Compound; Space group; Theory; Mean atomic volume [Å³ per atom]
kagome Fe3Sn2; R-3m; r²SCAN; 16.4